Calculated properties

the monoclinic AsGe₅V₃(201̄) surface (C2, No. 5) was studied in DFT-r2SCAN, where its surface energy equals 0.92 J/m2.